Within r²SCAN+rVV10, a bismuth dopant on a selenium site (BiSe) (next to 3 Cu and 1 Mn) in WMnCu₆Se₈ (#115) (1 of 16 replaced) is found to have a net spin moment of the cell of 5 μB and a largest spin moment on one atom of 3.604 μB.

Within mBEEF, a carbon dopant on a nitrogen site (CN) (site 1 of 9) in BiN₉ (#2) (1 of 36 replaced) is found to have a net spin moment of the cell of 1 μB and a largest spin moment on one atom of 0.392 μB.

Within PET-OMat-S (machine-learned potential), ordered Li₂Te₀.₂₅S₀.₇₅ (#221) is found to have a shear modulus (Hill average) of 26.17 GPa, a Young's modulus (Hill average) of 62.18 GPa, a highest zone-centre vibration of the computed cell of 491.2 cm⁻¹, an energy of mixing from Li2S and Li2Te in the Fm-3m structure of 36.06 meV/atom, a Poisson's ratio (Hill average) of 0.188 and a longitudinal speed of sound in a polycrystal of 5.513 km/s.

Within HSE06 hybrid DFT, Ta₃B₄ (#71) is found to have a density of states within about 0.4 eV of the Fermi level of 0.226 states/eV per atom.

Within PET-OMAD-S (machine-learned potential), a neutral carbon antisite on the nitrogen site (CN) in Mo₃NbC₂N₂ (#187) (32-atom supercell, referenced to the pure elements) is found to have a formation energy of 1.47 eV.

Pt₄La₃Ge₂ (#12) was studied in BLYP, where its density of states within about 0.2 eV of the Fermi level equals 0.652 states/eV per atom.

Within HSE06 hybrid DFT, KHS (Pmc21) is found to have a calculated widest gap near the Fermi level of 4.115 eV and a calculated gap between filled and empty levels of 4.115 eV.

The (010) facet of ordered Mg₀.₅Cd₀.₅S (#59) (10.6 Å thick) was studied in HSE06 hybrid DFT, where its electron affinity equals 3.48 eV.

Neutral interstitial carbon (Cᵢ) in In₆Ni₃Pd (#156) (30-atom supercell, referenced to the pure elements) was studied in vdW-DF3-opt2 (remark: doubtful: it includes the strain energy of another functional's geometry), where its formation energy equals 3.50 eV.

Mg5Zn3O8 (Pm) was studied in HSE06 hybrid DFT, where its calculated band gap equals 3.96 eV.

Within AM05, thallium(I) molybdate (#5) is found to have a calculated widest gap near the Fermi level of 3.190 eV and a calculated gap between filled and empty levels of 3.190 eV.

Within r²SCAN+D4, the (100) facet of AlAg₄ (#87) (9.5 Å thick) is found to have a work function of 3.99 eV.

Nb₃Zr₃C₂N₄ (#99) was studied in r2SCAN meta-GGA, where its density of states within about 0.4 eV of the Fermi level equals 0.345 states/eV per atom.

Within DFT (PBEsol), Sc25Cd2N27 (R-3m) (far pair) is found to have a density of states within about 0.4 eV of the Fermi level of 0.217 states/eV per atom and an interaction energy of the pair (negative for attraction) of -0.019 eV.

Within r²SCAN+SOC, Pd3Te4 (Fd-3m) (remark: doubtful: it includes the strain energy of another functional's geometry) is found to have a formation energy of -0.33 eV per atom.

Within HSE06 hybrid DFT, a neutral scandium antisite on the zinc site (ScZn) in GaZn₂Sc (#123) (32-atom supercell) is found to have a density of states within about 0.4 eV of the Fermi level of 0.428 states/eV per atom.

A neutral Cd vacancy in CdHg3Te4 (I-42m) (32-atom cell) was studied in r2SCAN meta-GGA, where its mean outward shift of the defect site's first shell of neighbours equals -0.244 Å and its largest shift of a host atom equals 0.248 Å.

Within r²SCAN+rVV10, a chromium dopant on a manganese site (CrMn) (next to 4 Mn and 4 Sn) in SnCoMn₂ (#216) (1 of 16 replaced) (remark: doubtful: the run may have ended in a false, metastable or unconverged electronic or spin state) is found to have a density of states within about 0.4 eV of the Fermi level of 0.376 states/eV per atom, a spin polarisation near the Fermi level of -2.77 %, a net spin moment of the cell of 71 μB and a largest spin moment on one atom of 3.915 μB.

A bismuth dopant on a titanium site (BiTi) (site 1 of 3) in Ti₅MgN₆ (#12) (1 of 15 replaced) was studied in BEEF-vdW, where its density of states within about 0.4 eV of the Fermi level equals 0.327 states/eV per atom.

In the lab, CdDy (Pm-3m) shows a = 3.716 Å (CsCl type, 298 K). CdDy (#221) was studied in DFT (PBEsol), where its lattice constant a equals 3.719 Å, its density equals 8.875 g/cm³, its mean distance to the nearest neighbour equals 3.221 Å and its shortest distance between two atoms equals 3.221 Å.

Within DFT (PBEsol), the (110) facet of CrMoTa₄ (#123) (8.9 Å thick) is found to have a calculated band gap of 0.00 eV.

Within r²SCAN+SOC, a vanadium dopant on a niobium site in Nb₃S₄ (#176) (1 of 12 replaced) (remark: doubtful: it includes the strain energy of another functional's geometry) is found to have a substitution energy of 0.47 eV.

Within r2SCAN meta-GGA, CuYMg (#189) is found to have a volume of 21.3 Å³ per atom.

The (010) facet of W₂Ta₃C₅ (#71) (8.8 Å thick) was studied in DFT (PBEsol), where its density of states within about 0.2 eV of the Fermi level equals 0.420 states/eV per atom.

Within rVV10, a bromine dopant on a sulfur site (BrS) (site 6 of 7) in ordered WS₁.₇₅Te₀.₂₅ (#6) (1 of 28 replaced) is found to have a substitution energy of 1.88 eV.

Within mBEEF, a sheet of VS2 (Cmce) (4 layers) (remark: doubtful) is found to have an ionization energy of 6.01 eV.

Within r²SCAN+D3(BJ), a bismuth dopant on a molybdenum site (BiMo) (site 2 of 2) in ReMo₂ZrS₈ (#25) (1 of 4 replaced) is found to have a lattice constant a of 3.421 Å, a lattice constant b of 12.09 Å, a lattice constant c of 5.706 Å, a mean distance from the doped site to its 6 nearest neighbours of 2.679 Å and a change in volume per atom of 5.662 %.

Within r2SCAN meta-GGA, the (001) facet of scheelite-type neodymium(III) arsenate (8.6 Å thick) is found to have a largest spin moment on one atom of 2.916 μB.

Within MACE-MPA-0 (machine-learned potential), CdCs₂GeS₂O₂ (#5) is found to have a highest zone-centre vibration of the computed cell of 648.3 cm⁻¹.

Ni₈Ru (#139) was studied in HSE12s, where its magnetic moment equals 1.05 μB per atom.

Mn substituting for W in hexagonal WO3 (P6/mmm) (11.1% Mn) was studied in r2SCAN meta-GGA, where its lattice constant a equals 7.345 Å, its lattice constant c equals 3.798 Å, its mean distance from the doped site to its 6 nearest neighbours equals 1.850 Å and its change in volume per atom equals -1.095 %.

Within PET-OMat-S (machine-learned potential), Al₄Pu (#74) (remark: not the ground state) is found to have a volume of 18.7 Å³ per atom.